DFT results

## cubic HfNbAl$_4$ intermetallic (F$\bar{4}$3m, No. 216)
DFT (r2SCAN) results
unscreened Drude plasma energy: 4.06 eV
lowest volume plasmon energy E$_p$: 17.26 eV
solar absorptivity of the opaque material: 44 %
daylight transmission at 10 nm thickness: 18 %
average interband ε₂ between 800 and 2500 nm: 34

## tetragonal Zn$_2$GaAl$_9$ intermetallic (P4/mmm, No. 123)
DFT (r2SCAN) results
interband part of Im ε(ω) at a photon energy of 3 eV: 7.7
interband part of Im ε(ω) at a photon energy of 5 eV: 1.3

## tetragonal YFe$_4$Al$_8$ intermetallic (I4/mmm, No. 139)
DFT (r2SCAN) results
resistivity–mean free path product along the worst axis: 26.0 ×10⁻¹⁶ Ω m²
spin polarisation of the current: 17 %

## Ru3GaGe2 (P4/mmm)
DFT (r2SCAN) results
interband part of Im ε(ω) at a photon energy of 0.5 eV: 26
interband part of Im ε(ω) at a photon energy of 0.75 eV: 8.9
interband part of Im ε(ω) at a photon energy of 1 eV: 4.7
interband part of Im ε(ω) at a photon energy of 1.25 eV: 7.3
interband part of Im ε(ω) at a photon energy of 1.5 eV: 8.8
interband part of Im ε(ω) at a photon energy of 2 eV: 12

## LaBi2O4F (P4/mmm)
DFT (r2SCAN) results
average electron effective mass: 0.32 m_0

## orthorhombic PtGa intermetallic (Pnma, No. 62)
DFT (r2SCAN) results
platinum 5d density of states at the Fermi energy per eV per platinum atom: 0.14
gallium 4s density of states at the Fermi energy per eV per gallium atom: 0.068
gallium 4p density of states at the Fermi energy per eV per gallium atom: 0.25

## LaNdCu2O4 (P-3m1, trigonal)
hybrid DFT (HSE06) results
remark: 4f levels left out
calculated minimum direct band gap: 3.88 eV

## tetragonal La$_2$Zn$_7$Ga intermetallic (P$\bar{4}$m2, No. 115)
DFT (r2SCAN) results
hyperbolic spectral bandwidth Δ(ħω): 0.00 eV
average interband ε₂ between 800 and 2500 nm: 33

## monoclinic Mn$_2$Sb$_3$O$_6$Cl (P2/c, No. 13)
r²SCAN+U+rVV10 results
m$_h$* along b: 3.6 m_0
m$_h$* (21° from a): 6.6 m_0
hole effective mass along [101]: 14 m_0

## orthorhombic Ca$_3$RhPd intermetallic (Fmmm, No. 69)
DFT (r2SCAN) results
calcium 3d density of states at the Fermi energy per eV per calcium atom: 0.29
rhodium 4d density of states at the Fermi energy per eV per rhodium atom: 0.22
palladium 4d density of states at the Fermi energy per eV per palladium atom: 0.11

## FrNi(SeO4)2 (P-1)
r²SCAN+U shifted to the HSE06 gap results
index of refraction at 53° to the b-axis for a wavelength of 589 nm: 1.83
refractive index (589 nm, 46° from c): 2.21
refractive index at 589 nm in a direction 23° from the a axis: 2.26

## triclinic C$_{12}$H$_{38}$B$_4$N$_2$O$_6$ (P$\bar{1}$, No. 2)
r²SCAN+rVV10 results
d$_{NN}$(H–N): 1.02 angstrom
d$_{NN}$(C–H): 1.10 angstrom
d$_{NN}$(H–B): 1.20 angstrom
d$_{NN}$(C–O): 1.41 angstrom